Simulation summary

Formula & Space group & Functional & Result \\
\hline
CS$_2$ & P4$_2$/mnm & optB86b-vdW & stiffness matrix element C33 9.60 GPa; stiffness matrix element C44 3.44 GPa; Poisson's ratio from the Hill-averaged bulk and shear moduli 0.367 \\
Pb3Nb2HfO9 & P-3m1 & DFT-PBEsol & stiffness matrix element C33 210.5 GPa; stiffness matrix element C44 89.76 GPa; Poisson's ratio from the Hill-averaged bulk and shear moduli 0.378; longitudinal acoustic velocity (polycrystalline average) 5.196 km s⁻¹; polycrystalline transverse sound velocity 2.300 km s⁻¹; Debye temperature Θ$_D$ from the average sound velocity 325.0 K \\
TiRu4Ge3 & I4/mmm & DFT-r2SCAN & stiffness matrix element C33 423.5 GPa; stiffness matrix element C44 38.49 GPa; Poisson's ratio from the Hill-averaged bulk and shear moduli 0.358; longitudinal acoustic velocity (polycrystalline average) 5.772 km s⁻¹; polycrystalline transverse sound velocity 2.712 km s⁻¹; Debye temperature Θ$_D$ from the average sound velocity 379.9 K \\
Pb$_2$Mg$_2$SSe$_3$ & P4mm & DFT-PBEsol & stiffness matrix element C33 123.0 GPa; stiffness matrix element C44 13.71 GPa; Poisson's ratio from the Hill-averaged bulk and shear moduli 0.291; longitudinal acoustic velocity (polycrystalline average) 3.793 km s⁻¹; polycrystalline transverse sound velocity 2.059 km s⁻¹; Debye temperature Θ$_D$ from the average sound velocity 236.8 K \\
Pt$_2$In$_3$ & P$\bar{3}$m1 & DFT-PBEsol & stiffness matrix element C33 226.2 GPa; stiffness matrix element C44 47.52 GPa; Poisson's ratio from the Hill-averaged bulk and shear moduli 0.345; longitudinal acoustic velocity (polycrystalline average) 3.916 km s⁻¹; polycrystalline transverse sound velocity 1.904 km s⁻¹; Debye temperature Θ$_D$ from the average sound velocity 235.3 K \\
CsRb$_3$Gd$_4$S$_8$ & R$\bar{3}$m & DFT-PBEsol & stiffness matrix element C33 80.31 GPa; stiffness matrix element C44 25.87 GPa; max. atomic spin moment m$_s$ 6.928 Bohr magnetons; Poisson's ratio from the Hill-averaged bulk and shear moduli 0.251; longitudinal acoustic velocity (polycrystalline average) 4.070 km s⁻¹; polycrystalline transverse sound velocity 2.346 km s⁻¹ \\
Y$_3$PdNiCuSi$_3$ & P$\bar{6}$ & DFT-r2SCAN & stiffness matrix element C33 194.7 GPa; stiffness matrix element C44 78.00 GPa; Poisson's ratio from the Hill-averaged bulk and shear moduli 0.275; longitudinal acoustic velocity (polycrystalline average) 5.619 km s⁻¹; polycrystalline transverse sound velocity 3.129 km s⁻¹; Debye temperature Θ$_D$ from the average sound velocity 398.4 K \\
TaIr$_3$Al$_2$ & P6$_3$/mmc & DFT-PBEsol & stiffness matrix element C33 370.2 GPa; stiffness matrix element C44 97.93 GPa; Poisson's ratio from the Hill-averaged bulk and shear moduli 0.313; longitudinal acoustic velocity (polycrystalline average) 5.065 km s⁻¹; polycrystalline transverse sound velocity 2.643 km s⁻¹; Debye temperature Θ$_D$ from the average sound velocity 358.6 K \\